First-principles data

When In on the Hf site neighboring Ta on the Hf site in monoclinic HfO₂ is calculated with r²SCAN, the lowest energy found at a separation of 4.54 Å relative to the nearest-neighbor pair (charge state 0) is 0.15 eV.
When a neutral vacant Zn site in gamma-Rh₂Zn₁₁ (8c position, (x, y, z) = (0.39, 0.39, 0.39), zinc-rich environment) is calculated with r²SCAN, the E_form is 1.06 eV.
When EuRe₂O₈ (P3̄m1) is calculated with r2SCAN+rVV10, the E_exf per unit area is 26.5 meV/Å^2, the E_exf per atom is 87 meV atom⁻¹ and the monolayer ionization potential is 4.86 eV.
We ran r²SCAN on the (0001) surface of Ba3YIr2O9 (P63/mmc) (ending in Ir over BaO3) and found that its electron work function is 4.58 eV.
When the (110) surface of RuPdAl2 (P4/mmm) (ending in RuPdAl2 over RuPdAl2) is calculated with r²SCAN, the electron work function is 4.83 eV.
We ran r²SCAN on a random substitutional alloy of Cu₂Hg₀.₇₅Mn₀.₂₅SnS₄ (I4̄2m) and found that its average volume per atom is 21.1 Å3/atom.
When the AgZnGaTe₃ (010) surface (Cm) (terminated by AgZnGaTe₃ over AgZnGaTe₃) is calculated with r2SCAN+rVV10, the tensile surface stress τ averaged over in-plane directions is 0.5 N/m.
When I on the Te site in Ca₅MgTe₆ (C2/m) (4i site at (0.26, 0, 0.74)) is calculated with HSE, the (+/0) CTL above the VBM is 2.35 eV and the (+/0) CTL below the CBM is 0.03 eV.
When a neutral vacant Co site in Co₅B₂P (I4/mcm) (4c position, (x, y, z) = (0, 0, 0), cobalt-rich environment) is calculated with r²SCAN, the unrelaxed defect formation energy is 0.64 eV and the variation of the total magnetic moment is -2.8 μB.
We ran r²SCAN on the HfZrAu₄ (001) surface (P4/mmm) (terminated by Au over Zr) and found that its electron work function is 5.19 eV.
We ran r2SCAN with HSE06 band edges on a vacant O site in X2-Y₂SiO₅ (site (0.09, 0.5, 0.14), multiplicity 8, Wyckoff letter f) (remark: further charges may be stable) and found that its zero-phonon line for electron capture in charge state +1 is 3.28 eV, its Franck–Condon shift for electron capture at charge +1 is 1.36 eV, its mean phonon energy ħω for electron capture at q = +1 is 66 meV, its lower bound on the HR factor for electron capture at charge +1 is 20.6, its classical barrier for electron capture by multiphonon emission at a center of charge +1 is 0.68 eV and its free-to-bound emission peak (radiative electron capture, initial q = +1) is 1.92 eV.
We ran r²SCAN on the Ba₃Te₄O₁₁ (001) surface (P1̄) (terminated by Te over BaO₃, from the bulk band edges) and found that its ionization potential is 5.18 eV.
We ran r2SCAN+rVV10 on the Hg₂BeTe₃ (010) surface (Cmc2₁) (terminated by Te over Be, from the bulk band edges) and found that its E_vac − E_CBM is 4.34 eV.
When Ba3Ir (Cmmm) is calculated with r2SCAN+rVV10, the E_exf per unit area is 29.0 meV/Å^2, the E_exf per atom is 201 meV atom⁻¹, the exfoliation energy from a more stable stacking is 33.7 meV/Å^2, the density of states D(E_F) of the free-standing layer is 1.02 per eV per atom and the single-layer work function Φ is 2.41 eV.
We ran HSE on N on the O site neighboring a vacant La site in hexagonal La₂O₃ (remark: the host may rearrange around N_O–v_La(0); the host may rearrange around v_La(0)) and found that its pairing energy (isolated defects minus complex) for neutral pair from neutral constituents is 4.02 eV.
When O on C's site next to P on C's site in 4H-SiC (P63mc) is calculated with HSE, the net spin moment at charge +3 is 0 μB and the net spin moment at charge +1 is 0 μB.